DFT results

Task: estimate the PET-OMAD-S (machine-learned potential) result for Mg3Zn2CdS3Se3 (space group P31m) (-1.2% [0001] uniaxial strain).
Answer: ΔE vs. the undeformed cell 0.741 meV atom⁻¹ and tension-positive uniaxial stress -0.802 GPa

Task: estimate the DFT-PBE result for orthorhombic nickel monogermanide (space group Pnma) (biaxially strained by -3% in the (010) plane, cell otherwise fixed) (remark: doubtful).
Answer: ΔE vs. the undeformed cell 24.14 meV atom⁻¹

Task: estimate the PET-MAD-S 1.6 (machine-learned potential) result for Sn3SeTe2 (space group C2/m) (+1.6% axial strain along [010] at fixed cross-section).
Answer: ΔE vs. the undeformed cell 1.661 meV atom⁻¹ and tension-positive uniaxial stress 1.039 GPa

Task: estimate the revPBE result for alpha-ditantalum carbide (under biaxial strain of -1.5% in the (0001) plane).
Answer: ΔE vs. the undeformed cell 11.15 meV atom⁻¹ and mean in-plane stress σ∥ (positive = tensile) -8.611 GPa

Task: estimate the DFT (r2SCAN) result for GeSi2O6 (space group C2) (+2% uniaxial strain along [001]).
Answer: ΔE vs. the undeformed cell 1.593 meV atom⁻¹ and tension-positive uniaxial stress 1.964 GPa

Q: What does DFT-PBE give for Na2LiF3 (space group P-3m1) (under biaxial strain of -2% in the (0001) plane)?
A: The ΔE vs. the undeformed cell is 3.780 meV atom⁻¹ and the mean in-plane stress σ∥ (positive = tensile) is -2.272 GPa.

Task: estimate the DFT (r2SCAN) result for HfZrO4 (space group Pc) (+1% biaxial strain in the (010) plane, other dimensions held).
Answer: ΔE vs. the undeformed cell 2.952 meV atom⁻¹ and mean in-plane stress σ∥ (positive = tensile) 4.072 GPa

Q: What does DFT (LDA) give for WSTe (space group P-3m1) (biaxially strained by -2.25% in the (0001) plane, cell otherwise fixed)?
A: The ΔE vs. the undeformed cell is 16.76 meV atom⁻¹ and the mean in-plane stress σ∥ (positive = tensile) is -6.009 GPa.

Q: What does PET-OMat-S (machine-learned potential) give for In2GeGa2Te5 (space group R3m) (-0.5% biaxial strain in the (0001) plane)?
A: The ΔE vs. the undeformed cell is 0.357 meV atom⁻¹ and the mean in-plane stress σ∥ (positive = tensile) is -0.388 GPa.

Task: estimate the PET-OMAD-S (machine-learned potential) result for ScNbVMo (space group Pm) (+2.25% uniaxial strain along [100], other dimensions held).
Answer: ΔE vs. the undeformed cell 4.312 meV atom⁻¹ and tension-positive uniaxial stress 3.671 GPa

Task: estimate the DFT-PBE result for HgBa2Ca2Cu3O8 (space group P4/mmm) (+0.5% biaxial strain in the (001) plane).
Answer: ΔE vs. the undeformed cell 0.507 meV atom⁻¹ and mean in-plane stress σ∥ (positive = tensile) 1.268 GPa

Task: estimate the PET-OMAD-S (machine-learned potential) result for SnSi3C2Ge2 (space group Pmm2) (+1.5% [010] uniaxial strain) (remark: doubtful: it relaxed to a cell whose proportions differ from the given one's by over 8%).
Answer: ΔE vs. the undeformed cell 0.912 meV atom⁻¹ and tension-positive uniaxial stress 1.197 GPa

Q: What does PET-OMAD-S (machine-learned potential) give for Mg2GeSiN4 (space group Pc) (+3.6% uniaxial strain along [100], other dimensions held)?
A: The ΔE vs. the undeformed cell is 12.77 meV atom⁻¹ and the tension-positive uniaxial stress is 10.03 GPa.

Q: What does DFT-PBE give for tausonite (strontium titanium trioxide) (+2% axial strain along [110] at fixed cross-section)?
A: The ΔE vs. the undeformed cell is 4.287 meV atom⁻¹ and the tension-positive uniaxial stress is 5.964 GPa.

Task: estimate the vdW-DF-cx result for In3GaSe3S (space group P3m1) (-1.2% biaxial strain in the (0001) plane).
Answer: ΔE vs. the undeformed cell 1.832 meV atom⁻¹ and mean in-plane stress σ∥ (positive = tensile) -1.031 GPa

Task: estimate the PET-MAD-S 1.6 (machine-learned potential) result for GaAl3O6 (space group Cm) (under biaxial strain of +1.5% in the (001) plane).
Answer: ΔE vs. the undeformed cell 5.358 meV atom⁻¹ and mean in-plane stress σ∥ (positive = tensile) 5.808 GPa